Simulation summary

## uncovered (111) face of aluminum, Mo atom (in F4Mo; bonded to 4 F, and to Al of the surface) of reacted MoF6 (split into F4Mo (on Al) and 2 × F (on Al)), adsorbate coverage of 0.91 per nm²
RPBE ΔSCF on r²SCAN+rVV10 geometries results
remark: its lab check passed, but had no case like this; its calibration, in a metal, may not carry over; other products may be lower; less sure for a transition metal in a compound
Mo 3d5/2 binding energy (referenced to the Fermi level, calibrated to one measured line): 228.41 eV

## pristine InAs (110) facet, Mo atom (in ClMoO2; bonded to 2 O and Cl, and to As of the surface) of the adsorbed product of the step MoO2Cl2 → MoO2Cl* + Cl*, adsorbate coverage of 0.64 per nm²
r²SCAN ΔSCF on r²SCAN+rVV10 geometries results
remark: its lab check passed, but had no case like this; its calibration, in a metal, may not carry over; the product may have lower forms; less sure, as electrons probably drifted into a level that the hole pulls down; functionals disagree widely; less sure for a transition metal in a compound
Mo 3d5/2 core-level binding energy (CLBE, from the surface's pre-adsorption vacuum level, aligned to one measured peak): 235.63 eV

## Mo(110) surface with a 1/2 ML (2×1) oxygen overlayer in threefold sites, surface Mo atom (bonded to O, H and 10 Mo; 1.2 Å below the adsorbate-free surface's top heavy atom; one of 2 alike) beside reacted SiH2(NEt2)2 (split into C8H21N2Si (on O) and H (on Mo)), adsorbate coverage of 0.55 per nm²
r²SCAN ΔSCF on r²SCAN+rVV10 geometries results
remark: its lab check passed, but had no case like this; other products may be lower
Mo 3d5/2 binding energy (referenced to the Fermi level, calibrated to one measured line): 228.02 eV
molybdenum 3d5/2 core-electron binding energy shift (ΔCEBE) from the same level in the substrate: 0.13 eV
Mo 3d5/2 initial-state shift vs. the substrate line: 0.27 eV
final-state relaxation term in BE(Mo 3d5/2) − BE(substrate Mo 3d5/2): -0.14 eV

## hydroxylated m-HfO<sub>2</sub>(-111) with terminal and bridging OH coverages of 2.3 and 2.3 nm⁻², Mo atom (in Cl3HMoO; bonded to O and 3 Cl, and to 2 O of the surface) of the adsorbed product of the step O-MoCl4* + H2O → O-MoCl3(OH)* + HCl (earlier: MoCl5 binds at O-H and loses Cl as HCl), adsorbate coverage of 0.76 per nm²
PBEsol ΔSCF on r²SCAN+rVV10 geometries results
remark: its lab check passed, but had no case like this; its calibration, in a metal, may not carry over; the product may have lower forms; about the mean of a spin-split line; functionals disagree widely; less sure for a transition metal in a compound
Mo 3d5/2 core-level binding energy (CLBE, from the surface's pre-adsorption vacuum level, aligned to one measured peak): 236.46 eV